Computed values

Compound & System & Method & Remark & Result \\
\hline
CO on Si-terminated PtSi(011) (cell axes b < a < c) pre-covered with 12.7 Pt/nm² & surface cell area 1.58 nm² & rev-vdW-DF2 & the surface itself rearranges; the layer rearranges into a lower form than its reference; an adsorbed state may be short-lived; the layer has a lower arrangement that the search missed; the layer is metastable & shortest bond from adsorbate C to surface Pt 1.98 Å; C-O bond length within the adsorbate 1.17 Å \\
CH2CCH/Pt(111) & - & rev-vdW-DF2 & - & shortest bond from adsorbate C to surface Pt 2.00 Å; C-H bond length within the adsorbate 1.10 Å; longest C-C bond length within the adsorbate 1.46 Å \\